Computed values

At the mTASK level, a (010) slab of monoclinic Mg3Zn3S5Se [Cm] (film thickness 17.7 Å) shows an ionization potential of 6.34 eV.
According to HSE06, a film, in (010) orientation, of NaGaO2 (sodium gallate) (thickness ~7 Å, Cu replacing the outermost Na atoms) has an ionization potential of 6.79 eV.
At the HSE06 level, a (010) slab of orthorhombic Cd2HgTe3 [Cmc21] (film thickness 11.9 Å) shows an ionization potential of 5.61 eV.
At the r2SCAN+D3(BJ)-ATM level, a sheet of ScAgP2Se6 [P-31c] (1 layer) shows an ionization potential of 5.93 eV.
At the mTASK level, a (100) film of RbIn4I5 (about 11 Å thick ({310} on the underlying cubic axes)) (remark: doubtful: the run may have ended in a false, metastable or unconverged electronic or spin state) shows an ionization potential of 4.63 eV.
At the HSE06 level, N substituting for Se (site 3 of 3) in a sheet of In8Te2Se3S3 (1 in 6) (remark: doubtful) shows an ionization potential of 5.87 eV.
According to AM05, the (11-20) surface of CaMg2PBi [P3m1] (4.5 Å film) has an ionization potential of 4.13 eV.
According to r2SCAN+D3(BJ), a (110) slab of tetragonal In2PSb [I-42d] (film thickness 8.8 Å) has an ionization potential of 5.08 eV.